Simulation summary

As$_{2}$SSe$_{3}$Sr in P1 (P1 order with 36% unlike pairs) was studied in DFT-r2SCAN, where its energy relative to the P1 order with 54% unlike pairs equals 14.77 meV/atom.